Computed values

When Pd12InBi3 (P4/mmm) is calculated with DFT-r2SCAN, the absorptive part of the interband relative permittivity at 0.5 eV is 35, the absorptive part of the interband relative permittivity at 0.75 eV is 32, the absorptive part of the interband relative permittivity at 1 eV is 41, the absorptive part of the interband relative permittivity at 1.25 eV is 39, the absorptive part of the interband relative permittivity at 1.5 eV is 39 and the absorptive part of the interband relative permittivity at 2 eV is 35.
We ran DFT-r2SCAN on Co2RhAl3 (P4/mmm) and found that its absorptive part of the interband relative permittivity at 0.5 eV is 48, its absorptive part of the interband relative permittivity at 0.75 eV is 32, its absorptive part of the interband relative permittivity at 1 eV is 23, its absorptive part of the interband relative permittivity at 1.25 eV is 21, its absorptive part of the interband relative permittivity at 1.5 eV is 18 and its absorptive part of the interband relative permittivity at 2 eV is 15.
We ran DFT-r2SCAN on Sc2Pd2Ag (C2/c) and found that its absorptive part of the interband relative permittivity at 3 eV is 11 and its absorptive part of the interband relative permittivity at 5 eV is 8.4.
When Cu3ZnGe (copper zinc germanide) (No. 2) is calculated with DFT-r2SCAN, the absorptive part of the interband relative permittivity at 3 eV is 9.5 and the absorptive part of the interband relative permittivity at 5 eV is 7.6.
We ran DFT-r2SCAN on HfNiRhPt (Pmmm) and found that its absorptive part of the interband relative permittivity at 0.5 eV is 13, its absorptive part of the interband relative permittivity at 0.75 eV is 20, its absorptive part of the interband relative permittivity at 1 eV is 22, its absorptive part of the interband relative permittivity at 1.25 eV is 23, its absorptive part of the interband relative permittivity at 1.5 eV is 18 and its absorptive part of the interband relative permittivity at 2 eV is 24.
When the Hf-Rh compound HfRh8 (No. 139) is calculated with DFT-r2SCAN, the absorptive part of the interband relative permittivity at 0.5 eV is 198, the absorptive part of the interband relative permittivity at 0.75 eV is 109, the absorptive part of the interband relative permittivity at 1 eV is 72, the absorptive part of the interband relative permittivity at 1.25 eV is 54, the absorptive part of the interband relative permittivity at 1.5 eV is 40 and the absorptive part of the interband relative permittivity at 2 eV is 25.
We ran DFT-r2SCAN on Ag4InSb (F-43m) and found that its absorptive part of the interband relative permittivity at 3 eV is 11 and its absorptive part of the interband relative permittivity at 5 eV is 4.2.
When the Ag-Zn-Sn compound Ag5ZnSn (No. 123) is calculated with DFT-r2SCAN, the absorptive part of the interband relative permittivity at 0.5 eV is 70, the absorptive part of the interband relative permittivity at 0.75 eV is 39, the absorptive part of the interband relative permittivity at 1 eV is 19, the absorptive part of the interband relative permittivity at 1.25 eV is 13, the absorptive part of the interband relative permittivity at 1.5 eV is 9.0 and the absorptive part of the interband relative permittivity at 2 eV is 5.6.
We ran DFT-r2SCAN on the Ru-Ga-Sn compound Ru2GaSn (No. 123) and found that its absorptive part of the interband relative permittivity at 0.5 eV is 19, its absorptive part of the interband relative permittivity at 0.75 eV is 6.5, its absorptive part of the interband relative permittivity at 1 eV is 3.5, its absorptive part of the interband relative permittivity at 1.25 eV is 3.3, its absorptive part of the interband relative permittivity at 1.5 eV is 4.7 and its absorptive part of the interband relative permittivity at 2 eV is 13.
We ran DFT-r2SCAN on PdAs (Pnma) and found that its absorptive part of the interband relative permittivity at 3 eV is 10 and its absorptive part of the interband relative permittivity at 5 eV is 7.8.
We ran DFT-r2SCAN on the La-Pd-In compound LaPd2In2 (No. 11) and found that its absorptive part of the interband relative permittivity at 0.5 eV is 73, its absorptive part of the interband relative permittivity at 0.75 eV is 55, its absorptive part of the interband relative permittivity at 1 eV is 38, its absorptive part of the interband relative permittivity at 1.25 eV is 28, its absorptive part of the interband relative permittivity at 1.5 eV is 20 and its absorptive part of the interband relative permittivity at 2 eV is 13.
When Cu3Au-type Pt3Sn is calculated with DFT-r2SCAN, the absorptive part of the interband relative permittivity at 0.5 eV is 10, the absorptive part of the interband relative permittivity at 0.75 eV is 13, the absorptive part of the interband relative permittivity at 1 eV is 15, the absorptive part of the interband relative permittivity at 1.25 eV is 26, the absorptive part of the interband relative permittivity at 1.5 eV is 28 and the absorptive part of the interband relative permittivity at 2 eV is 46.
When the La-Cu-Ag compound LaCu9Ag2 (No. 166) is calculated with DFT-r2SCAN, the absorptive part of the interband relative permittivity at 3 eV is 12 and the absorptive part of the interband relative permittivity at 5 eV is 5.7.
When Nb3P (niobium phosphide) (No. 82) is calculated with DFT-r2SCAN, the absorptive part of the interband relative permittivity at 3 eV is 20 and the absorptive part of the interband relative permittivity at 5 eV is 12.
When Ag2PdCl5 (Cmcm) is calculated with r2SCAN+rVV10, the absorptive part of the interband relative permittivity at 3 eV is 1.9 and the absorptive part of the interband relative permittivity at 5 eV is 2.3.
We ran DFT-r2SCAN on the Rh-Ir compound Rh3Ir (No. 139) and found that its absorptive part of the interband relative permittivity at 3 eV is 16 and its absorptive part of the interband relative permittivity at 5 eV is 3.7.